Calculated properties

Q: What does a collision-limit estimate on ωB97M(2)//PBE0-D3(BJ) give for the gas-phase reaction SnH3Cl → SnH3 + Cl (remark: not checked against measurements)?
A: The log10(k∞,max/s⁻¹) at 200 °C is -26.2, the log10(k∞,max/s⁻¹) at 300 °C is -18.8 and the log10(k∞,max/s⁻¹) at 400 °C is -13.5.

Q: What does a collision-limit estimate on PBE0-D3(BJ) give for the gas-phase reaction Y(thd)3 → Y(thd)2 + thd (thd: 2,2,6,6-tetramethyl-3,5-heptanedionato) (remark: not checked against measurements; the functionals disagree widely)?
A: The log10(k∞,max/s⁻¹) at 200 °C is -34.9, the log10(k∞,max/s⁻¹) at 300 °C is -25.1 and the log10(k∞,max/s⁻¹) at 400 °C is -18.2.

Task: estimate the a collision-limit estimate on CCSD(T)//PBE0-D3(BJ) result for the gas-phase reaction NbCl3 → NbCl2 + Cl (remark: not checked against measurements).
Answer: log10(k∞,max/s⁻¹) at 200 °C -29.0, log10(k∞,max/s⁻¹) at 300 °C -21.2 and log10(k∞,max/s⁻¹) at 400 °C -15.6

Task: estimate the a collision-limit estimate on ωB97M(2)//PBE0-D3(BJ) result for the gas-phase reaction Pb(OiPr)4 → Pb(OiPr)3 + OiPr (remark: not checked against measurements).
Answer: log10(k∞,max/s⁻¹) at 200 °C -3.0, log10(k∞,max/s⁻¹) at 300 °C 1.2 and log10(k∞,max/s⁻¹) at 400 °C 4.1

Task: estimate the a collision-limit estimate on CCSD(T)//PBE0-D3(BJ) result for the gas-phase reaction Cd(OtBu)2 → Cd(OtBu) + OtBu (remark: not checked against measurements).
Answer: log10(k∞,max/s⁻¹) at 200 °C -13.7, log10(k∞,max/s⁻¹) at 300 °C -7.9 and log10(k∞,max/s⁻¹) at 400 °C -3.7

Task: estimate the a collision-limit estimate on PBE0-D3(BJ) result for the gas-phase reaction Sb(NCO)3 → Sb(NCO)2 + NCO (remark: not checked against measurements).
Answer: log10(k∞,max/s⁻¹) at 200 °C -17.7, log10(k∞,max/s⁻¹) at 300 °C -11.4 and log10(k∞,max/s⁻¹) at 400 °C -7.0

Q: What does a collision-limit estimate on ωB97M(2)//PBE0-D3(BJ) give for the gas-phase reaction GeMe3(dmae) → GeMe3 + dmae (dmae: 2-dimethylaminoethoxo) (remark: not checked against measurements)?
A: The log10(k∞,max/s⁻¹) at 200 °C is -23.7, the log10(k∞,max/s⁻¹) at 300 °C is -16.0 and the log10(k∞,max/s⁻¹) at 400 °C is -10.6.

Q: What does a collision-limit estimate on CCSD(T)//PBE0-D3(BJ) give for the gas-phase reaction Bi(OMe)3 → Bi(OMe)2 + OMe (remark: not checked against measurements)?
A: The log10(k∞,max/s⁻¹) at 200 °C is -11.3, the log10(k∞,max/s⁻¹) at 300 °C is -6.0 and the log10(k∞,max/s⁻¹) at 400 °C is -2.3.